DFT (LDA) run on GaFeSc4 in C2/c, (001) facet, 10.6 Å thin film finished: density of states within about 0.2 eV of the Fermi energy = 1.117 states/eV per atom
optB86b-vdW+SOC run on IrMnBaAs2 in I-4m2, (100) facet, 3.9 Å thin film (remark: not the ground state) finished: calculated energy gap = 0.0 eV
r²SCAN+D3(BJ) run on InAgP2Se6 in P-31c, ultrathin sheet, 2 layers thick finished: electron effective mass = 0.21 m0
BLYP run on ScYGe2 in Pmc2_1, (010) facet, 5.6 Å thin film finished: density of states within about 0.2 eV of the Fermi energy = 0.993 states/eV per atom
DFT (r2SCAN) run on Ta5Se8 in C2/m, S substituting for Se (site 1 of 3), 1 in 16 finished: density of states within about 0.4 eV of the Fermi energy = 0.509 states/eV per atom
DFT (LDA) run on HgNaPO4 in Cmcm, S substitutional on O (S_O) (site 2 of 2), substituted fraction x = 1/16 (remark: doubtful: it includes the strain energy of another functional's geometry) finished: substitution energy = 3.1 eV
BEEF-vdW run on Bi2Sn3PdSr3 in P-62m, (10-10) facet, 14.1 Å thin film (remark: doubtful) finished: WF = 3.2 eV
DFT-PBEsol run on Ge2STe in P21/m, (010) surface, 8.0 Å film finished: IP = 4.6 eV
DFT-PBEsol run on CuYP in P6_3/mmc, neutral Cu-on-P antisite (Cu_P), 24 atoms per supercell finished: density of states within about 0.4 eV of the Fermi energy = 0.579 states/eV per atom
HSEsol run on IrRu2Si3 in P4/mmm, (110) facet, 6.3 Å thin film finished: WF = 5.1 eV
DFT-PBEsol run on AlGa3N3P in Pm, neutral N self-interstitial (N_i), 32 atoms per supercell (remark: doubtful: the moment doesn't fit the electron count, so bands are partly filled on this k-mesh) finished: total magnetic moment per cell = 0.630 μB, highest spin moment of any atom = 0.088 μB
AM05 run on Hg3CdGe2Te8 in C2 finished: electron effective mass = 0.10 m0